Computed values

* bare h-La2O3(0001) slab, ligand transfer O* + Hacac → O-H* + acac*, which hands acac to a top La atom (originally bonded to 6 O), 1.20 nm^2 surface supercell: RPBE//r2SCAN+rVV10 (remark: not checked against measurements) activation energy Ea, referenced to the adsorbed state 0.05 eV, saddle-point energy relative to the separated reactants 0.22 eV, barrier height for the reverse reaction 0.35 eV, overall activation energy, taken as the largest climb from any state to a later one 0.22 eV
* gaseous GeCl3(hfac), name: trichloro(hexafluoroacetylacetonato)germane: ωB97M-V//ωB97X-D3(BJ) energy of the relaxed cation relative to the cation at the neutral geometry -0.76 eV, ΔE_relax (anion, neutral geometry → anion geometry) -1.28 eV
* fluorinated monoclinic HfO2(-111), with 18.3 F per nm², one impact of a neutral 50 eV Kr atom, incident along the normal, on a line that passes 1.14 Å from F 1.0 Å above the top and 1.30 Å from Hf 0.5 Å below the top, slab at 0 K, depths below the host's highest atom, negative above it: r2SCAN molecular dynamics (remark: one trajectory, not a mean) slab KE at t = 39.3 fs 12.37 eV, slab KE at t = 44.7 fs 17.79 eV, slab KE at t = 97.2 fs 19.09 eV, slab KE at t = 160.2 fs 13.11 eV, slab KE at t = 232.2 fs 17.63 eV, slab KE at t = 274.2 fs 14.66 eV
* hafnium zirconium oxide HfZrO4 in #7, pair made of a W-for-Hf substitution and an Y-for-Hf substitution (WHf–YHf), ordered alloy, ground-state structure in each charge state: DFT-HSE06 (remark: the supercell may bias an open shell's anisotropy; not checked against measurements) strain derivative of the formation energy in charge state 0 under tensile biaxial strain in the (001) plane -31 meV/%, formation energy change per unit tensile strain under [100] uniaxial stress, defect charge 0 -5 meV/%
* gaseous C6HF5, name: pentafluorobenzene: binary-encounter-Bethe (BEB) theory on G0W0 levels//ωB97X-D3(BJ) (remark: not checked against measurements) total electron-impact ionization cross section Q_ion(10 eV) 0.0125 Å², total electron-impact ionization cross section Q_ion(12 eV) 0.386 Å², total electron-impact ionization cross section Q_ion(15 eV) 1.09 Å², total electron-impact ionization cross section Q_ion(20 eV) 3.15 Å², total electron-impact ionization cross section Q_ion(30 eV) 7.90 Å², total electron-impact ionization cross section Q_ion(50 eV) 13.0 Å²
* gas-phase insertion TaH3Cp2 + SiCl2 → TaH2(SiHCl2)Cp2: PBE0-D3(BJ)//ωB97X-D3(BJ) (remark: the same calculation in ωB97M-V missed its lab check on activation energies) activation enthalpy at 298 K relative to the separated reactants on the singlet surface -68.3 kJ/mol
* ferroelectric o-phase (Pca21) ZrO2 (001) layer between two grounded Mo (110) contacts, 8 cation planes thick, bcc Mo strained to fit the film, abrupt single-domain model, polarization counted from cubic fluorite, with 1/2 O added for each outermost cation at its top interface, polarized toward the top interface: HSE06 band edges on the r2SCAN+rVV10 line-up (remark: this method missed its lab check) EC − EF at the interface that the polarisation points away from 1.82 eV, n-type Schottky barrier with polarisation pointing towards the interface 1.78 eV, EF − EV at the interface that the polarisation points away from 3.73 eV, p-type SBH (polarization into the interface) 3.76 eV
* the gas-phase protolysis Al(OH)2Cl + H2O → Al(OH)3 + HCl: CCSD(T)//ωB97X-D3(BJ) enthalpy change of the reaction at 298 K 19.4 kJ/mol